{"compound": "trigonal Hf8C3P2N3", "space_group": "P-3m1", "method": "r2SCAN", "g(E_F) [per eV per atom]": 0.18}
{"compound": "orthorhombic AlAu3Ba4", "space_group": "Pmm2", "method": "r2SCAN", "g(E_F) [per eV per atom]": 0.61}
{"compound": "tetragonal CuPd4Y2Sb3", "space_group": "P-4m2", "method": "r2SCAN", "g(E_F) [per eV per atom]": 0.46}
{"compound": "tetragonal AlGa3Au4Ca2", "space_group": "P-4m2", "method": "r2SCAN", "g(E_F) [per eV per atom]": 0.37}
{"compound": "FeNi2RhN", "space_group": "P4/mmm", "method": "r2SCAN", "g(E_F) [per eV per atom]": 0.78}
{"compound": "rhombohedral GeTe", "space_group": "R-3m", "method": "r2SCAN+rVV10", "g(E_F) [per eV per atom]": 0.055}
{"compound": "orthorhombic BiZn2Y6", "space_group": "Immm", "method": "r2SCAN", "g(E_F) [per eV per atom]": 0.62}
{"compound": "orthorhombic Ga5Cu3Ca", "space_group": "Cmcm", "method": "r2SCAN", "g(E_F) [per eV per atom]": 0.28}
{"compound": "SrSnAs", "space_group": "P4/nmm", "method": "r2SCAN+rVV10", "g(E_F) [per eV per atom]": 0.29}
{"compound": "LaYPd4Ga2", "space_group": "P-6m2", "method": "r2SCAN", "g(E_F) [per eV per atom]": 0.48}
{"compound": "rhombohedral InPd2Sr", "space_group": "R-3m", "method": "r2SCAN", "g(E_F) [per eV per atom]": 0.45}
{"compound": "La4Rh2Cu", "space_group": "Cm", "method": "r2SCAN", "g(E_F) [per eV per atom]": 0.74}
{"compound": "orthorhombic Pd6RhMg5", "space_group": "Immm", "method": "r2SCAN", "g(E_F) [per eV per atom]": 0.37}
{"compound": "orthorhombic TaCoSe4", "space_group": "Pmn21", "method": "r2SCAN+rVV10", "g(E_F) [per eV per atom]": 0.12}
{"compound": "triclinic W3Ca3N5", "space_group": "P-1", "method": "r2SCAN", "g(E_F) [per eV per atom]": 0.20}
{"compound": "orthorhombic Ga5Ag", "space_group": "Cmmm", "method": "r2SCAN", "g(E_F) [per eV per atom]": 0.35}
{"compound": "hexagonal CuSc4C2Sb", "space_group": "P-6m2", "method": "r2SCAN", "g(E_F) [per eV per atom]": 0.35}
{"compound": "TaNb2Tc3", "space_group": "P4/mmm", "method": "r2SCAN", "g(E_F) [per eV per atom]": 0.26}
{"compound": "tetragonal In2Ni9Er", "space_group": "P4/mbm", "method": "r2SCAN", "g(E_F) [per eV per atom]": 0.77}
{"compound": "tetragonal BiPd9Mn2", "space_group": "P4/mmm", "method": "r2SCAN", "g(E_F) [per eV per atom]": 0.63}
{"compound": "rhombohedral Ga4Rh2CoLa", "space_group": "R-3m", "method": "r2SCAN", "g(E_F) [per eV per atom]": 0.43}
{"compound": "monoclinic VS2", "space_group": "C2/m", "method": "r2SCAN+rVV10", "g(E_F) [per eV per atom]": 0.15}
{"compound": "tetragonal Rh2KSbAs", "space_group": "I4mm", "method": "r2SCAN", "g(E_F) [per eV per atom]": 0.30}
{"compound": "monoclinic ZrScY2P4", "space_group": "P2/m", "method": "r2SCAN", "g(E_F) [per eV per atom]": 0.20}
{"compound": "orthorhombic Ga7Mn5Zr", "space_group": "Imm2", "method": "r2SCAN", "g(E_F) [per eV per atom]": 0.43}
{"compound": "orthorhombic PdMgCa", "space_group": "Pnma", "method": "r2SCAN", "g(E_F) [per eV per atom]": 0.40}
{"compound": "MgPd6Te2", "space_group": "P-62m", "method": "r2SCAN", "g(E_F) [per eV per atom]": 0.40}
{"compound": "orthorhombic Ni3La2As", "space_group": "Fmmm", "method": "r2SCAN", "g(E_F) [per eV per atom]": 0.52}
{"compound": "hexagonal Sn2Al3FeY3", "space_group": "P-62m", "method": "r2SCAN", "g(E_F) [per eV per atom]": 0.19}
{"compound": "tetragonal Cu2RhMg", "space_group": "I-4m2", "method": "r2SCAN", "g(E_F) [per eV per atom]": 0.41}
{"compound": "tetragonal IrMo3V4", "space_group": "P4/mmm", "method": "r2SCAN", "g(E_F) [per eV per atom]": 0.56}
{"compound": "tetragonal AgNiBaP", "space_group": "P4/nmm", "method": "r2SCAN", "g(E_F) [per eV per atom]": 0.56}